Calculated properties

diffusion of Zn along the Mo(110)–β-Si3N4(0001) coincidence boundary, periodic interface cell with 15:2 surface cells, 19.5° between the lattices, Si3N4 strain 3.6% × 1.5% by DFT (r2SCAN) (remark: this method missed its lab check; an idealized interface) → migration barrier of the pair of substitutional Zn and a vacancy on Mo sites (along [-111]) 2.86 eV, migration barrier of the pair of substitutional Zn and a vacancy on Mo sites (along [1-12]) 2.86 eV, migration barrier of the Zn interstitial or interstitialcy (along [-111]) 3.01 eV, migration barrier of the Zn interstitial or interstitialcy (along [1-12]) 3.01 eV